Simulation summary

Formula  Symmetry  Theory  net magnetic moment μ [μ_B/atom]
RbYTe2  R-3m  HSE06  0.00
monoclinic SrLaI₄  C2/c  r2SCAN+rVV10  0.00